Task: estimate the DD-PBE0 on HSE06 geometries result for substitutional Bi paired with substitutional C in diamond cubic silicon (space group Fd-3m) (charge 0, spin 1/2, about C3v symmetry, nucleus: Si with 4 Si at 2.35 to 2.36 Å, 3.45 Å from the atom with the most spin, mean of 3 alike) (remark: the isotropic part lacks core polarization).
Answer: Fermi-contact hyperfine coupling a for silicon-29 -11.0 MHz and anisotropic ²⁹Si hyperfine constant b (A∥ = a + 2b) -0.76 MHz